Computed values

YbMnGe (Pnma)
functional: r2SCAN
interband part of Im ε(ω) at a photon energy of 0.5 eV: 42
interband part of Im ε(ω) at a photon energy of 0.75 eV: 22
interband part of Im ε(ω) at a photon energy of 1 eV: 16
interband part of Im ε(ω) at a photon energy of 1.25 eV: 14
interband part of Im ε(ω) at a photon energy of 1.5 eV: 16
interband part of Im ε(ω) at a photon energy of 2 eV: 20

Au2InGaTe4 (I-4)
functional: r2SCAN+rVV10
interband part of Im ε(ω) at a photon energy of 0.5 eV: 3.7
interband part of Im ε(ω) at a photon energy of 0.75 eV: 3.9
interband part of Im ε(ω) at a photon energy of 1 eV: 4.7
interband part of Im ε(ω) at a photon energy of 1.25 eV: 7.1
interband part of Im ε(ω) at a photon energy of 1.5 eV: 13
interband part of Im ε(ω) at a photon energy of 2 eV: 9.7